Calculated properties

r2SCAN+rVV10 gives cubic Pb5O4 in F-43m, no. 216 a net magnetic moment μ of 0.0 μ_B/atom.
r2SCAN+rVV10 gives tetragonal K4NaBi11Fe12O38 in I-4m2, no. 119 a net magnetic moment μ of 0.0 μ_B/atom.
r2SCAN gives orthorhombic PtSnTe in Pca21, no. 29 a net magnetic moment μ of 0.0 μ_B/atom.
r2SCAN gives rhombohedral MgCrN2 in R-3m, no. 166 a net magnetic moment μ of 0.5 μ_B/atom.
r2SCAN gives triclinic Ga2Si in P-1, no. 2 a net magnetic moment μ of 0.0 μ_B/atom.
r2SCAN+rVV10 predicts that monoclinic Ru2AgP3 in P21/m, no. 11 has a net magnetic moment μ of 0.0 μ_B/atom.
r2SCAN gives tetragonal Sc4Si in P-421c, no. 114 a net magnetic moment μ of 0.4 μ_B/atom.
r2SCAN predicts that trigonal LiMgGaAlPbBi in P3, no. 143 has a net magnetic moment μ of 0.0 μ_B/atom.